Simulation summary

Within PET-OMat-S+D3(BJ) (machine-learned potential), the (110) facet of cubic intermetallic ZrRuIrAl in No. 216 (6.6 Å thick) is found to have a surface energy per unit area of 2.77 J m⁻².
The (100) facet of tetragonal titanium ruthenium boride (Ti₂RuB₂) in No. 127 (8.7 Å thick) was studied in DFT-r2SCAN, where its surface energy per unit area equals 3.73 J m⁻².
The (112̄0) facet of rhombohedral InAl₄AsSb₄ in No. 160 (6.5 Å thick) was studied in DFT-PBEsol, where its surface energy per unit area equals 0.59 J m⁻².
The (111) surface of UN2 in Fm-3m (9.0 Å film) was studied in LDA+SOC, where its surface energy per unit area equals 1.40 J m⁻².
Within DFT-PBEsol, the (010) facet of monoclinic intermetallic In₂Au₂Sn in No. 11 (7.1 Å thick) is found to have a surface energy per unit area of 0.73 J m⁻².
The (010) surface of Ba2SbSnP in P21/m (9.2 Å film) was studied in DFT-PBEsol, where its surface energy per unit area equals 0.43 J m⁻².
The (010) facet of monoclinic Hg₂Zn₂STe₃ in No. 8 (8.7 Å thick) was studied in DFT-r2SCAN, where its surface energy per unit area equals 0.17 J m⁻².
The (001) facet of tetragonal intermetallic RhNi₄Cu₄ in No. 139 (7.0 Å thick) was studied in DFT-r2SCAN (remark: doubtful: it includes the strain energy of another functional's geometry), where its surface energy per unit area equals 2.09 J m⁻².